Calculated properties

compound	symmetry	theory	ρ_calc [g/cc]	cohesive energy of the solid [eV atom⁻¹]	DOS at EF [per eV per atom]
Li2PdPb	F-43m	DFT-r2SCAN	8.02	2.98	0.33